Simulation summary

At the PBEsol level, MgHgBeS₃ [#44] (biaxially strained by -1.5% in the (001) plane) shows an energy relative to the unstrained cell of 2.113 meV/atom and a mean in-plane stress, positive in tension of -1.133 GPa. According to rMS-RPBEl, MgCdZn₂S₄ [#121] (uniaxially strained by +0.75% along [110]) has an energy relative to the unstrained cell of 0.320 meV/atom and a uniaxial stress, positive in tension of 0.626 GPa.